{"formula": "gaseous YCl3(PH3)", "case": "name: trichloro(phosphine)yttrium", "xc": "ωB97X-D3(BJ)", "distance from central Y to ligand Cl [Å]": 2.452, "d(Y–P) [Å]": 2.850, "θ(Cl–Y–Cl) [degrees]": 120, "minimum bond angle θ(Cl–Y–P) [degrees]": 91, "maximum bond angle θ(Cl-Y-P) [degrees]": 94}
{"formula": "tBuOH adsorbed on α-cristobalite SiO2(101) with 4.9 single silanols per nm²", "case": "coverage 0.61 per nm², intact", "xc": "ωB97M-V//r2SCAN+rVV10", "remark": "the same calculation in r2SCAN+rVV10 missed its lab check", "adsorbate binding energy Eb (more negative = stronger binding) [eV]": -0.92}
{"formula": "the gas-phase dissociative electron attachment e⁻ + AsH2Cl → AsHCl + H⁻", "xc": "r2SCAN-D4//ωB97X-D3(BJ)", "remark": "not checked against measurements", "thermodynamic threshold energy at 0 K [eV]": 2.18}
{"formula": "dissociation of adsorbed MoF6 into adsorbed MoF5 and F on Mo/N-terminated β-Mo2N(001)", "xc": "optB88-vdW//rev-vdW-DF2", "remark": "the same calculation in rev-vdW-DF2 missed its lab check; the barrier may be too low, as DFT didn't follow the whole path", "forward barrier Ea,fwd, referenced to the adsorbed reactant [eV]": 0.18, "transition-state energy referenced to the vapour-phase reactant [eV]": -3.87}
{"formula": "AlN(0001) with 0.75 ML NH2 + 0.25 ML NH3 on the surface Al atoms", "case": "bis(acetylacetonato)dioxomolybdenum adsorbed, lateral cell area: 1.00 nm²", "xc": "r2SCAN+rVV10", "remark": "crowded by its periodic images; the polar slab has an unscreened field", "change in the cell's dipole moment on adsorption (positive if its positive end points outward) [e Å]": 0.12, "zero-point energy (ZPE) contribution to the adsorption energy [eV]": 0.02, "ΔS_ads (harmonic, 250 °C, 1 bar) [J/(mol K)]": -214}
{"formula": "aqueous [Cu(CO3)(H2O)4]", "case": "distorted octahedral, doublet, ligand bound by 2 O; ligand, in any protonation state: carbonate", "xc": "B3LYP-D4/C-PCM with no outer waters", "highest vibrational wavenumber in the harmonic approximation [1/cm]": 3844}
{"formula": "GaAs (F-43m) with Te on 1.56% of the As sites (3.4×10²⁰ cm⁻³)", "case": "periodic array of neutral dopants, at the undoped r2SCAN lattice, no spin-orbit coupling", "xc": "r²SCAN", "remark": "the same calculation in HSE06 missed its lab check", "ΔEBM (pristine host, rigid-band model, equal electron density) [eV]": 0.667, "m*_opt (undoped host, rigid bands, same electron concentration) [m0]": 0.176, "rigid-band unscreened plasma energy of the pristine host at equal electron density [eV]": 1.64}
{"formula": "ordered Hf0.5Zr0.5O2", "sg": "Pc, no. 7", "case": "F-N pair (F(O)–N(O)), polar orthorhombic phase, Hf and Zr in alternate (001) planes, charge 0, on the O site with 2 Zr at 2.04 to 2.16 Å and 1 Hf at 2.13 Å and the O site with 2 Hf at 2.12 to 2.24 Å and 2 Zr at 2.15 to 2.26 Å, atom: F with 2 Zr at 2.12 to 2.33 Å, 1 Hf at 2.26 Å, 1 N at 2.53 Å and 3 O at 2.66 to 2.74 Å, part of the defect", "xc": "r²SCAN", "ground-state Bader charge of F [e]": -0.81}